Computed values

| compound | space group | theory | theoretical energy band gap [eV] |
|---|---|---|---|
| cubic HfNb<sub>2</sub> | Fd-3m, no. 227 | r2SCAN meta-GGA | 0.00 |
| CaAu2Zn10 | Fmmm | r2SCAN meta-GGA | 0.00 |